Calculated properties

| Crystal | Space group | Theory | Result |
|---|---|---|---|
| BiGeRbS₄ | P2₁/c, #14 | r2SCAN+rVV10 | occupied Ge 4s band center relative to the valence band maximum -9.77 eV; n(Ge 4p) per atom summed over filled states 2.2; n(S 3p) per atom summed over filled states 4.7; occupied S 3p band center relative to the valence band maximum -1.82 eV |
| CuLaRhY | Amm2, #38 | r2SCAN meta-GGA | E_f -0.5 eV atom⁻¹ |